First-principles data

Crystal & Symmetry & System & Method & Remark & Result \\
\hline
trigonal RuNi3Si2 & P-3m1, No. 164 & - & DFT-PBEsol & doubtful: the average over energy may be far from the value at the Fermi level itself, and can even change the other way & density of states within about 0.2 eV of the Fermi level 0.589 states/eV per atom \\
MgCdTe2 & P4/mmm & -1% uniaxial strain along [001] & DFT-r2SCAN & - & lowest optical phonon at the zone centre (negative if imaginary) 31.21 cm⁻¹ \\
rhombohedral TiPS3 & R-3, No. 148 & +1% biaxial strain in the (0001) plane & PBE+D3(BJ) & - & net magnetic moment 0.12 μB/atom \\
SrPbTi2O6 & Imm2 & +3% uniaxial strain along [001], other dimensions held & MACE-MPA-0 (machine-learned potential) & - & highest zone-centre vibration of the computed cell 781.0 cm⁻¹; energy relative to the unstrained cell 5.328 meV/atom; uniaxial stress, positive in tension 4.118 GPa \\
cubic CsMnF3 & Pm-3m & - & DFT-PBE & not the ground state & theoretical band gap 1.83 eV \\
NaBiRu2O6 & R3 & - & DFT-PBE & - & volume 12.0 Å³/atom \\
double perovskite MgPb2TeO6 & Fm-3m, No. 225 & - & HSE06@PBE & - & theoretical band gap 3.62 eV \\
In2TeSe & - & sheet & DFT-PBEsol & - & lowest optical phonon at the zone centre (negative if imaginary) 35.85 cm⁻¹ \\
rhombohedral CdZnSn2O6 & R3, No. 146 & -0.5% uniaxial strain along [11-20] & DFT-r2SCAN & - & mean transverse strain 0.186 % \\
tetragonal SrMgSe2 & P4/mmm, No. 123 & - & r2SCAN+rVV10 & - & hole mass (harmonic mean over directions) 0.368 m_e \\
monoclinic Ba2LaNbO6 & C2/m, No. 12 & - & GW (G₀W₀@PBEsol) & - & theoretical smallest direct gap 4.593 eV \\
orthorhombic BaSrHfTiO6 & Pmm2, No. 25 & - & PW91 & - & theoretical smallest direct gap 2.512 eV \\
trigonal GeVCSn & P3m1, No. 156 & on the lattice of GeSiCSn & DFT-PBEsol & - & net magnetic moment 0.07 μB/atom \\
monoclinic Tl2BiSbSe4 & C2/m, No. 12 & -1% biaxial strain in the (010) plane & DFT-PBEsol & - & energy relative to the unstrained cell 1.519 meV/atom; mean in-plane stress, positive in tension -0.854 GPa \\
tetragonal RuMnGa2 & P4/mmm, No. 123 & at 6 GPa & DFT-r2SCAN & doubtful & largest spin moment on one atom 3.184 μB \\
hexagonal Nb2WMoS8 & P-6m2, No. 187 & - & DFT (LDA) & doubtful & density of states within about 0.4 eV of the Fermi level 0.360 states/eV per atom \\